Task: estimate the PBEsol+D3(BJ) result for Li2InAlSeS3 (space group Cm, #8) (remark: doubtful: it includes the strain energy of another functional's geometry).
Answer: mixing enthalpy with respect to I-42m Li2InAlSe4 and I-42m Li2InAlS4 1.867 meV/atom